TiZrZn2O6 in C2/m, #12 (+2% biaxial strain in the (001) plane, other dimensions held) was studied in DFT (PBE), where its electron effective mass m* equals 1.28 m_0.
InScYN3 in Cm, #8 (+1.5% shear strain between [001] and [010]) was studied in DFT (r2SCAN), where its electron effective mass m* equals 0.39 m_0.
hafnium germanate in P-4m2, #115 (at 3 GPa) was studied in DFT (LDA), where its electron effective mass m* equals 0.27 m_0.
Within DFT (PBEsol), alpha-cesium tin iodide (+2.4% uniaxial strain along [111], other dimensions held) (remark: doubtful: the gap is so narrow that the bands may be inverted) is found to have an electron effective mass m* of 0.06 m_0.